Within GGA-PBEsol, rhombohedral WY6O12 (R-3) (+1.2% strain applied along the [0001] axis) is found to have an energy relative to the unstrained cell of 1.246 meV/atom and a uniaxial stress, positive in tension of 2.482 GPa.